Q: What does HSE give for an Y substitutional on vanadium (5-fold site) in V2O5 (space group P-1) (1 in 8) (remark: doubtful)?
A: The calculated widest gap near the Fermi level is 2.056 eV.
When undoped V2O5 (Pmmn) is measured, the band gap is 2.17 eV.